With r²SCAN, we obtain for an O atom (bonded to 3 In and 1 Zn; 2.76 Å from the defect) at interstitial H (charge -1; as H on metal; nearest metals Zn at 1.6 Å, In at 1.9 Å, Zn at 2.9 Å, In at 3.1 Å and Ga at 3.2 Å) in amorphous InGaZnO4 (cooled at 270 K/ps) (remark: such values missed their lab check; a learned potential made the glass; usually not the lowest form at this charge) a ¹⁷O quadrupole coupling C_Q (eQV_zz/h) of 1.20 MHz and a η (EFG) of 0.81.